crystal  symmetry  system  theory  remark  pair interaction energy (negative = attractive) [eV]
monoclinic HgIn<sub>9</sub>Ti<sub>4</sub>  Pm  near configuration  r²SCAN+SOC  doubtful: it includes the strain energy of another functional's geometry  0.049
monoclinic Hf<sub>14</sub>SrSi<sub>9</sub>  Cm  near configuration  HSE06 hybrid DFT  doubtful: it includes the strain energy of another functional's geometry  -0.468